Q: What does GGA-PBEsol give for a 2D sheet of hafnium disulfide (HfS$_{2}$)?
A: The valence band maximum below the vacuum level is 6.4 eV.

Task: estimate the SCAN result for a sheet of WMoS2Se2.
Answer: valence band maximum below the vacuum level 5.7 eV

Task: estimate the HSEsol result for a sheet of BN (+2.4% uniaxial strain along a shortest lattice vector).
Answer: valence band maximum below the vacuum level 6.7 eV

Task: estimate the GGA-PBE result for a 2D sheet of Si$_{2}$AsP (-1% in-plane biaxial strain).
Answer: valence band maximum below the vacuum level 5.6 eV

Q: What does GGA-PBE give for a sheet of GeS (+0.8% uniaxial strain in its plane, at right angles to a shortest lattice vector)?
A: The valence band maximum below the vacuum level is 4.5 eV.

Task: estimate the r²SCAN result for a 2D sheet of SnBiSbS$_{4}$ (remark: doubtful).
Answer: valence band maximum below the vacuum level 6.0 eV

Q: What does GGA-PBE give for a sheet of ScSbSeTe2 (remark: doubtful)?
A: The valence band maximum below the vacuum level is 5.1 eV.

Task: estimate the GGA-PBEsol result for a 2D sheet of Hf$_{2}$Pt$_{2}$Se$_{3}$S$_{5}$.
Answer: valence band maximum below the vacuum level 5.6 eV

Task: estimate the r²SCAN result for a 2D sheet of tungsten ditelluride (WTe$_{2}$).
Answer: valence band maximum below the vacuum level 4.9 eV

Q: What does PBEsol+D3(BJ) give for a 2D sheet of TlGaSSe (remark: doubtful)?
A: The valence band maximum below the vacuum level is 5.6 eV.

Q: What does MS2 give for a 2D sheet of titanium tribromide (TiBr$_{3}$) (+0.75% in-plane biaxial strain)?
A: The valence band maximum below the vacuum level is 5.6 eV.

Q: What does GGA-PBEsol give for a 2D sheet of SnPtSe$_{2}$S$_{2}$ (+4.5% in-plane biaxial strain)?
A: The valence band maximum below the vacuum level is 5.8 eV.

Q: What does HSE06@PBE give for a sheet of WS2 (+2% biaxial strain in its plane)?
A: The valence band maximum below the vacuum level is 5.8 eV.

Q: What does PW91 give for a 2D sheet of Ge$_{2}$NCl?
A: The valence band maximum below the vacuum level is 4.8 eV.

Q: What does GGA-PBE give for a sheet of As2Se3 (+1.6% uniaxial strain along a shortest lattice vector)?
A: The valence band maximum below the vacuum level is 5.0 eV.

Task: estimate the LDA result for a 2D sheet of calcium chloride (CaCl$_{2}$) (uniaxial ΔL/L$_{0}$ = +3% along the in-plane direction orthogonal to a shortest lattice vector).
Answer: valence band maximum below the vacuum level 8.2 eV

Q: What does HSE06@PBE give for a 2D sheet of Sb$_{2}$SeTe$_{2}$ (+0.5% in-plane biaxial strain)?
A: The valence band maximum below the vacuum level is 5.3 eV.

Task: estimate the r²SCAN result for a sheet of GeSSe (remark: doubtful).
Answer: valence band maximum below the vacuum level 6.0 eV

Q: What does HSE06 give for a sheet of GeSe (-3% biaxial strain in its plane) (remark: doubtful: the k-points may have missed a band edge, or a crossing of bands)?
A: The valence band maximum below the vacuum level is 3.9 eV.

Q: What does WC give for a 2D sheet of indium monosulfide (InS) (uniaxial ε = +4.5% along the shortest lattice translation)?
A: The valence band maximum below the vacuum level is 6.3 eV.

Task: estimate the HSE06 result for a 2D sheet of titanium nitride bromide (TiNBr).
Answer: valence band maximum below the vacuum level 7.0 eV

Q: What does GGA-PBE give for a 2D sheet of tin monoxide (SnO) (+0.5% in-plane biaxial strain)?
A: The valence band maximum below the vacuum level is 5.2 eV.

Q: What does GGA-PBE give for a 2D sheet of WMoTe$_{4}$?
A: The valence band maximum below the vacuum level is 4.8 eV.

Q: What does rSCAN give for a sheet of PbO?
A: The valence band maximum below the vacuum level is 4.8 eV.